DFT results

* (11-20) CaCu2MgP2 surface (P-3m1), 7.9 Å film: rMS-RPBEl valence band maximum below the vacuum level 3.24 eV
* Ba2HgAsBi (Cmc21), (110) surface, 9.2 Å film: mTASK valence band maximum below the vacuum level 1.99 eV
* (1 0 0) ordered Cd0.2Zn0.8S surface (Imm2), 7.7 Å film: r2SCAN+D4 valence band maximum below the vacuum level 6.31 eV
* MgCuInTe3 (Cm), (010) surface, 6.6 Å film: LDA valence band maximum below the vacuum level 5.13 eV